compound; system; method; remark; result
bare monoclinic HfO2(001); "Si atom (in H7NSi3; bonded to 2 H and N, and to O of the surface; one of 2 alike) of reacted trisilylamine (split into H8NSi3 (on Hf and O) and H (on Hf)), coverage 0.95 per nm²"; r2SCAN ΔSCF on r2SCAN+rVV10 geometries; "not checked against measurements; the surface is metastable, as it has a lower form; other products may be lower"; "Si 2p3/2 core-electron binding energy shift (ΔCEBE) relative to Si attached to 3 H and N in an isolated SiH3(NSi2H6) molecule -0.21 eV; initial-state effect on the Si 2p3/2 BE shift relative to the Si atom bonded to 3 H and N in SiH3(NSi2H6) vapor 1.09 eV; final-state effect on the silicon 2p3/2 binding-energy shift relative to silicon bonded to 3 H and N in gas-phase SiH3(NSi2H6) -1.30 eV"
SiMe3(NHSiMe3) adsorbed on α-cristobalite SiO2(101) with 4.9 F per nm²; molecular adsorption, coverage 0.61 nm⁻²; r2SCAN+rVV10; -; "substrate deformation energy E_def,sub 0.01 eV; adsorbate distortion energy 0.01 eV; E_int between the deformed adsorbate and surface -0.62 eV; nonlocal correlation contribution to the adsorption energy (dispersion) -0.42 eV"